compound, space group, case, functional, remark, result
AgIrS2O8, "C2/m, #12", antisite iridium on the silver sublattice, r2SCAN with HSE06 band edges, further charges may be stable, ZPL energy for electron capture by the +1 charge state 1.93 eV; structural relaxation energy after a defect of charge +1 captures an electron 0.69 eV; mean phonon energy ħω for electron capture at q = +1 46 meV; classical ΔEb for nonradiative electron capture at charge +1 0.56 eV; peak photon energy emitted if electron capture by the +1 charge state is radiative 1.24 eV; full width at half maximum of the emission band at 300 K for electron capture at charge +1 0.50 eV
In2Mg2Se5, "P-3m1, #164", missing magnesium atom, r2SCAN+rVV10 with HSE06 band edges, -, ZPL energy for electron capture by the -1 charge state 0.44 eV; structural relaxation energy after a defect of charge -1 captures an electron 0.41 eV; mean phonon energy ħω for electron capture at q = -1 26 meV; lower-bound estimate of the Huang–Rhys parameter S for electron trapping in charge state -1 16.0; classical ΔEb for nonradiative electron capture at charge -1 0.00 eV
Hf2MgO5, "Cmcm, #63", aluminum on the magnesium site, r2SCAN with HSE06 band edges, further charges may be stable, "E_ZPL (hole capture, initial charge 0) 5.40 eV; structural relaxation energy after a defect of charge 0 captures a hole 1.37 eV; average phonon energy ⟨ħω⟩ for hole trapping at a defect of charge 0 56 meV; lower limit on the Huang–Rhys factor for hole capture by a center of charge 0 24.3; classical activation energy for non-radiative capture of a hole by the defect with charge 0 2.98 eV; emission peak energy for radiative hole capture in charge state 0 4.03 eV"
Zn2Rb2AsP, "P-6m2, #187", "antisite arsenic on the zinc sublattice, 1c position, (x, y, z) = (1/3, 2/3, 0)", r2SCAN+rVV10 with HSE06 band edges, further charges may be stable, ZPL energy for electron capture by the +1 charge state 0.76 eV; structural relaxation energy after a defect of charge +1 captures an electron 0.47 eV; mean phonon energy ħω for electron capture at q = +1 21 meV; lower-bound estimate of the Huang–Rhys parameter S for electron trapping in charge state +1 22.0; classical ΔEb for nonradiative electron capture at charge +1 0.04 eV